r2SCAN on r2SCAN+rVV10 geometries predicts that a surface Ir atom (bonded to H and 9 Ir, and to Al of the adsorbate; 1.2 Å below the adsorbate-free surface's top heavy atom; one of 2 alike) beside reacted AlH3(NMe3) (split into C3H11AlN (on Ir and O) and H (on Ir)) on Ir(111) surface with a 1/4 ML (2×2) oxygen overlayer in fcc hollow sites (coverage 0.98 × 10¹⁴ cm⁻²) (remark: other products may be lower) has a ground-state Bader charge of Ir of -0.28 e and a Bader charge on Ir in the core-hole state, including the charge of the hole of -0.41 e.